ZrTa2C3 (No. 71), (001) face, outermost layer half a plane of ZrC, subsurface TaC / r²SCAN / work function Φ: 2.62 eV
Sr4Pd5P5 (No. 63), (001) face, outermost layer Sr4Pd, subsurface Pd4P5 / r²SCAN / work function Φ: 3.22 eV
B2 YCd (No. 221), (111) face, outermost layer Cd, subsurface Y / r²SCAN / work function Φ: 3.69 eV
Nb3Cr3N (No. 227), (110) face, outermost layer Cr, subsurface Nb2Cr3N / r²SCAN / work function Φ: 3.59 eV
PdSi2 (Cmce), (001) surface, ending in 2 Si over Si / r²SCAN / work function Φ: 4.73 eV
V6ZnAl5 (No. 71), (123) face, outermost layer V6ZnAl5, subsurface V6ZnAl5 / r²SCAN / work function Φ: 4.62 eV
YMgCu2 (No. 194), (0001) face, outermost layer Y, subsurface Cu / r²SCAN / work function Φ: 2.60 eV
Y3AlC3 (No. 51), (001) face, outermost layer 2 C, subsurface Y / r²SCAN+rVV10 / work function Φ: 4.25 eV